Formula; Case; Method; Remark; Result
Ru(10-11) with adsorbed CH2C(CH)O; -; RPBE//rev-vdW-DF2; the same calculation in rev-vdW-DF2 missed its lab check; formation energy (against CH4(g), H2O(g) and H2(g)) 3.88 eV
Ti(CH3)Cp2 adsorbed on Si-terminated C49-TiSi2(021) (axes a < c < b); -; r2SCAN+rVV10//rev-vdW-DF2; "the same calculation in rev-vdW-DF2 missed its lab check; some starts fell apart, so it may be short-lived"; formation energy (against Ti(s), CH4(g) and H2(g)) 10.82 eV
interstitial N2 molecule in a-InGaZnO of composition In:Ga:Zn = 4:1:1; cavity-adjacent position occupied in the 0 charge state by molecular N2, both N atoms uncoordinated by metal, ε_F at the CBM, chemical potential taken from N2 gas; HISS; "a learned potential made the glass; not checked against measurements; without dispersion; one site in one model"; formation energy (charge 0) 1.27 eV
TaI* on Al-terminated Al3Ta(110); -; r2SCAN+rVV10//rev-vdW-DF2; the same calculation in rev-vdW-DF2 missed its lab check; formation energy (against Ta(s), HI(g) and H2(g)) -0.20 eV